α-cristobalite SiO2(101) with 4.9 single silanols per nm², band of the C-C stretch of CH bonded to two C and Hf (the lower in wavenumber of 2 such; one mode per cell) at the reacting site before the step O-Hf(C5H5)(OH)2* + H2O → O-Hf(OH)3* + CpH (earlier: HfCp(NMe2)3 binds at O-H and loses NMe2 as HNMe2, then H2O replaces the grafted group's NMe2 with OH, releasing HNMe2 (twice)), 1.6 nm² cell
functional: PBEsol
mean length of the bonds involved in the stretch: 1.420 Å